Crystal	System	Method	Remark	Stable charge across the gap of amorphous In2O3 [e]
C_O defect near the interface between amorphous HfO2 and the amorphous In2O3 beneath it	distance from interface 1 into the amorphous In2O3: 2.3 Å	r2SCAN	one site in one model; shallow levels aren't counted; includes a wider rearrangement of the stack; a lower state of another sort isn't counted	6